We ran r2SCAN+rVV10 on an unsupported 5-cation-layer HfO2 (111) slab cleaved from the centrosymmetric orthorhombic Pbcn phase (indexed with a = 4.9 Å, b = 5.7 Å, c = 5.2 Å, coverage of 2 H2O per 48 Å² on each surface) (remark: not checked against measurements; sensitive to the arrangement of H; the k-mesh can miss a band edge) and found that its electron affinity (from the bulk band edge, mean of both faces) is 2.38 eV.
When a Zn atom (bonded to 4 O; 2.77 Å from the defect) at an O vacancy holding one H (charge +1; as H on metal; the missing O was bonded to 2 In and 2 Zn; nearest metals Zn at 1.8 Å, Zn at 2.3 Å, In at 2.5 Å, In at 2.6 Å and Zn at 2.8 Å) in amorphous ternary oxide containing indium and zinc in a mole ratio of 1 to 3 is calculated with r²SCAN (remark: such values missed their lab check; a learned potential made the glass; the sign means little, as η is near 1), the quadrupole coupling C_Q of ⁶⁷Zn is -22.0 MHz and the field-gradient asymmetry η is 0.92.
When the reaction Ta(NMe2)5 → C10H29N5Ta* + H* (by C-H scission; Ta(NMe2)5 = pentakis(dimethylamido)tantalum) at a full inhibitor layer of acetic acid (bound by AcOH → C2H3O2* + ½ H2; 7.6 per nm²), less one molecule per cell, on Ru(0001) (clean surface) (1.57 nm² surface unit cell, gas-phase pressure of 10 Pa) is calculated with transition-state theory on r2SCAN+rVV10 (remark: not checked against measurements; a product has no bond to the surface, and might desorb; with estimated vibrations), the log10 of the reverse rate constant in s⁻¹ (250 °C) is 3.1.
We ran RPBE + harmonic transition-state theory on rescaled r2SCAN geometries and vibrations on B migration by the interstitial mechanism in Ti (P63/mmc) (in the slowest direction, along [001]) (remark: the same calculation in r2SCAN missed its lab check on diffusivities) and found that its log10 of the diffusivity in m²/s (100 °C) is -24.1, its log10 of the diffusivity in m²/s (400 °C) is -15.9, its log10 of the diffusivity in m²/s (800 °C) is -12.0, its activation energy of diffusion (Arrhenius slope at 400 °C) is 1.38 eV and its log10 of the diffusion prefactor D0 in m²/s (400 °C) is -5.5.
When an O atom (bonded to 1 In and 3 Zn; 2.70 Å from the defect) at interstitial H (charge -1; as H on metal; nearest metals Zn at 1.7 Å, In at 1.9 Å, Zn at 2.6 Å, Zn at 3.4 Å and Ga at 3.4 Å) in InGaZnO4 in the amorphous state is calculated with HSE06 on r2SCAN geometries (remark: such values missed their lab check; a learned potential made the glass; usually not the lowest form at this charge), the quadrupole coupling C_Q of ¹⁷O is 1.61 MHz.
We ran DD-PBE0 on the N dopant at the O site of amorphous Ga-Zn-O with cation ratio Ga:Zn = 2:1 (at an O site with original Ga–O bond lengths of 1.84, 1.86 and 1.87 Å) (remark: a learned potential made the glass; not checked against measurements, and a related check on crystals missed; one site in one model) and found that its transition level below conduction band (+1/-1) is 2.20 eV and its transition level above valence band (+1/-1) is 2.46 eV.
When one Sc atom on a substrate-free 1T-ZrS2 single layer with an isolated S vacancy in the upper atomic plane of S (adatom arriving from the upper side, at its relaxed position) is calculated with r2SCAN+rVV10 (remark: this method missed its lab check), the height above the sheet's mid-plane is 2.37 Å.
We ran r2SCAN on HSE06 geometries on Va_Hf in zircon-type hafnium orthosilicate (charge -1, spin 1/2, about C1 symmetry, nucleus: Si with 4 O at 1.61 to 1.69 Å, 1.69 Å from the atom with the most spin) (remark: this charge is never the stable one; the isotropic part lacks core polarization) and found that its isotropic ²⁹Si hyperfine coupling a is 33.1 MHz and its axial ²⁹Si hyperfine coupling b (A∥ = a + 2b) is -0.88 MHz.
When fcc iridium(111) electrodes sandwiching roughly 10 Å of melt-quenched Ta3SiN2 (energy minimum of 3 small configurations, bottom-up stacking, close-packed rows parallel, lead orientations aligned) is calculated with r²SCAN (remark: this method missed its lab check; a learned potential made the glass), the rigid work of separation (at the weakest rigid cut) is 3.91 J/m², the relaxed work of separation (at the weakest rigid cut) is 3.71 J/m², the rigid work of separation (between the lower Ir and the Ta3SiN2) is 5.66 J/m² and the rigid work of separation (between the Ta3SiN2 and the upper Ir) is 6.17 J/m².
We ran HSE06 on r2SCAN geometries on an In atom (bonded to 6 O at 2.05 to 2.30 Å) in amorphous ternary oxide containing indium and zinc in a mole ratio of 2 to 1 (defect-free quenched configuration #2) (remark: such values missed their lab check, which had only other elements; a learned potential made the glass) and found that its quadrupole coupling C_Q of ¹¹⁵In is -180 MHz.
When a slab model of the orthorhombic Pca21 Hf0.5Zr0.5O2 (101) surface (free-standing, 8 cation layers) (polar along c, Hf and Zr ordered in alternate layers, positive face with 3 adsorbed H2O minus 1 H⁺, negative face with 3 adsorbed H2O plus 1 H⁺, all per 37 Å²) is calculated with r2SCAN+rVV10 (remark: not checked against measurements), the polar displacement in the film's middle as a share of the bulk's (along the bulk's direction) is 110 %, the polar displacement of the cations relative to the anions in the film's middle (in-plane magnitude) is 0.223 Å and the polar displacement of the cations relative to the anions in the film's middle (toward the positive face) is 0.225 Å.
When a Zn atom (neighbours O at 1.95, 1.98 and 2.11 Å; nearest metal Zn at 2.73 Å; 2.84 Å from the defect) with the most spin in its sphere at an O vacancy holding one H (charge 0; as H on metal; the missing O was bonded to 1 Ga and 2 Zn; nearest metals Ga at 1.8 Å, Zn at 2.1 Å, Zn at 2.7 Å, Zn at 2.8 Å and Zn at 3.7 Å) in amorphous oxide with a metal composition of In:Ga:Zn = 1:1:2 is calculated with LAK on r2SCAN geometries (remark: not checked against measurements; a learned potential made the glass; it may ionize in a larger cell; the isotropic part lacks core polarization; this form is never the stable one in HSE06), the isotropic ⁶⁷Zn hyperfine coupling is 448 MHz, the principal ⁶⁷Zn hyperfine value (smallest in size) is 438 MHz, the principal ⁶⁷Zn hyperfine value (middle in size) is 439 MHz and the principal ⁶⁷Zn hyperfine value (largest in size) is 468 MHz.
When Sc_Nb in ζ-niobia is calculated with DD-RSH-CAM, the distance from the Sc atom to its nearest neighbour, O (charge 0) is 1.96 Å, the displacement of the Sc atom from the lattice site (charge 0) is 0.22 Å, the distance from the Sc atom to its nearest neighbour, O (charge -1) is 2.02 Å, the displacement of the Sc atom from the lattice site (charge -1) is 0.20 Å, the distance from the Sc atom to its nearest neighbour, O (charge -2) is 1.97 Å and the displacement of the Sc atom from the lattice site (charge -2) is 0.07 Å.
When one Ar atom in phosphosilicate glass (P/Si molar ratio 0.125, simulated as Si32P4O74) (solute at rest in its lowest-energy site in one amorphous cell, centred 2.88 Å from the nearest atom of the solute-free host, minimum solute–host separation r(Ar–O) = 2.95 Å) is calculated with r2SCAN+rVV10 (remark: the glass is a bond-switching model), the Bader charge of Ar is 0.00 e, the largest displacement of an atom of the glass is 0.15 Å and the strain energy of the glass is 0.04 eV.
We ran ωB97M-V//ωB97X-D3(BJ) on gaseous ZnEt(OEt) (name: ethoxo(ethyl)zinc) (remark: not checked against measurements) and found that its vertical ionization energy is 9.20 eV and its adiabatic ionization energy is 8.79 eV.
When the aqueous cleavage of the Si-O bond of Si(OH)3-OSi(OH)3 (a cluster model of SiO2) by F⁻ (no further explicit waters, etchant at 1 mol/L, associative path) is calculated with ωB97M-V/SMD//B3LYP-D4 (remark: this method missed its lab check; the change with temperature is unreliable; with so few waters the separated reactants lie too high, so the etchant seems too reactive), the Gibbs energy barrier at 80 °C (largest rise from the reactants or any minimum reached first) is 39.9 kJ/mol and the log10 of the Eyring rate per bond in s⁻¹ (80 °C, 1 mol/L of etchant) is 7.0.
When the etch step *Ti + *OH + HF(g) + HF(g) → *Ti-F + HF(g) + H2O(g) (HF turning OH into H2O, with a second HF as the proton's relay) on hydroxylated anatase TiO2(001) bearing 4.7 terminal OH groups per nm² (simulation cell with a 1.28 nm² cross-section parallel to the surface) is calculated with RPBE//r2SCAN+rVV10 (remark: not checked against measurements), the activation barrier (from the adsorbed state) is 0.80 eV and the transition-state energy (relative to the separated reactants) is 0.06 eV.
We ran PBE0-D3(BJ)/SMD//B3LYP-D4 on the aqueous cleavage of the Si-O bond of Si-OH at a corner of the cage Si4O6, whose other corners bear H (a cluster model of SiO2) by H3PO4 (3 additional explicit H₂O, etchant at 1 mol L⁻¹, associative reaction path) (remark: this method missed its lab check) and found that its Gibbs energy barrier at 25 °C (largest rise from the reactants or any minimum reached first) is 50.0 kJ/mol and its log10 of the Eyring rate per bond in s⁻¹ (25 °C, 1 mol/L of etchant) is 4.0.
We ran B2GP-PLYP-D3(BJ)//ωB97X-D3(BJ) on the gas-phase ion-pair formation e⁻ + Mo(CO)4(NMe3) → Mo(CO)3(NMe3)⁻ + CO⁺ + e⁻ (remark: not checked against measurements) and found that its thermochemical threshold energy at 0 K is 14.89 eV.
When NbIr (P4/mmm) (r2SCAN structure) is calculated with PBEsol + Boltzmann transport with a constant mean free path (remark: not checked against measurements; the lattice has imaginary phonons at 295 K in one or more functionals), the transverse orbital magnetoresistance Δρ/ρ (averaged over three axes, with field times mean free path at 100 T nm) is 0.42 %, the transverse orbital magnetoresistance Δρ/ρ (averaged over three axes, with field times mean free path at 1000 T nm) is 14 %, the longitudinal orbital magnetoresistance Δρ/ρ (averaged over three axes, with field times mean free path at 100 T nm) is 0.17 % and the longitudinal orbital magnetoresistance Δρ/ρ (averaged over three axes, with field times mean free path at 1000 T nm) is 6.2 %.
We ran DD-r2SCAN on B on Mg's site next to N on O's site in MgO (Fm-3m) (in its lowest form at each charge) (remark: not checked against measurements) and found that its relaxation volume (charge 0) is 2.9 Å³, its slope of the formation energy with tensile biaxial strain in the (001) plane (charge 0, minimum over orientations) is -63 meV/%, its slope of the formation energy with tensile biaxial strain in the (001) plane (charge 0, maximum over orientations) is -38 meV/%, its slope of the formation energy with tensile strain under uniaxial stress along [110] (charge 0, minimum over orientations) is -54 meV/% and its slope of the formation energy with tensile strain under uniaxial stress along [110] (charge 0, maximum over orientations) is 15 meV/%.
We ran ωB97M-V//PBE0-D3(BJ) on gaseous Rh(iPr-amd)(chd) (chd: 1,3-cyclohexadiene, iPr-amd: N,N'-diisopropylacetamidinato) and found that its ground-state spin multiplicity is 1.
We ran scalar-relativistic r2SCAN on an isolated neutral Ar–Zn atom pair (state: lowest found, ratio: interaction energy / unscreened nuclear repulsion energy) (remark: not checked against measurements) and found that its screening function (0.5 Å apart) is 0.0673, its screening function (0.6 Å apart) is 0.0436, its screening function (0.7 Å apart) is 0.0286, its screening function (0.8 Å apart) is 0.0197, its screening function (0.9 Å apart) is 0.0141 and its screening function (1 Å apart) is 0.0104.
We ran PBEsol on the 4-formula-unit SrTiO3 perovskite supercell with 3 Ba substituted for Sr (lowest arrangement found, (111) film at +2% biaxial strain, space group Pm, pseudocubic axes a ≤ b ≤ c) (remark: the same calculation in r2SCAN+rVV10 missed its lab check; for one orientation of the dopants; the cell is polar, so this may be a frozen ferroelectric's response; r2SCAN+rVV10 missed a lab check of how strain shifts anatase's soft mode; omits the quantum motion that keeps real SrTiO3 non-polar) and found that its soft-mode frequency along a is 148 cm-1, its soft-mode frequency along b is 231 cm-1, its soft-mode frequency along c is 231 cm-1, its soft-mode share of the ionic permittivity along a is 0.16, its soft-mode share of the ionic permittivity along b is 0.36 and its soft-mode share of the ionic permittivity along c is 0.36.